Relaxed structures from a DFT study of the gas-phase oxidative addition Rh(CH2CHCH2)(CO) + H2O → RhH(CH2CHCH2)(OH)(CO)

They can include metastable forms and fragments. Learned potentials proposed many of the starting structures.

A free molecule (4 C, 7 H, 2 O and 1 Rh atoms, singlet), relaxed in ωB97X-D3(BJ):
14
pbc="F F F"
Rh 0.31 0.529 0.167
C -0.726 -1.278 0.702
H 0.089 -1.963 0.968
H -1.571 -1.28 1.396
C -0.978 -0.997 -0.67
H -1.973 -0.645 -0.963
C 0.093 -0.802 -1.555
H 1.024 -1.369 -1.433
H -0.082 -0.377 -2.546
C 0.511 1.293 1.88
O 0.594 1.723 2.93
H -1.002 1.257 0.218
O 1.68 1.586 -0.802
H 2.031 2.322 -0.291
